Calculated properties

Ca on Hf's site next to W on Hf's site in monoclinic HfO2 (P21/c) (charge 0) was studied in r²SCAN, where its Bader charge of Hf (one atom 4.5 Å from the defect's centre) equals 2.64 e. V(O)-La(Hf) in HfZrO4 (Pc, No. 7) (polar orthorhombic phase, Hf and Zr in alternate (001) planes, charge +1, on the O site with 2 Hf at 2.04 to 2.13 Å and 1 Zr at 2.17 Å, atom: Hf with 6 O at 1.99 to 2.23 Å, 2.4 Å from the defect) was studied in r²SCAN, where its Bader charge of Hf (ground state) equals 2.60 e and its change in the Bader charge of Hf (from the perfect crystal) equals -0.06 e. Within r²SCAN on r²SCAN+rVV10 geometries, a Hf atom (bonded to 4 F, and to 2 O of the surface) of intact adsorbed HfF4 on amorphous SiO2 with 2.1 OSiMe3 and 2.1 OH per nm² (coverage 0.69 per nm²) (remark: one small patch, and a learned potential made the glass; the surface is metastable, as it has a lower form) is found to have a Bader charge of Hf (ground state) of 2.74 e, a Bader charge of Hf (with the core hole, counting its charge) of 3.00 e and an adsorbate's gain of Bader electrons with the core hole (which overstates the charge transfer) of 0.19.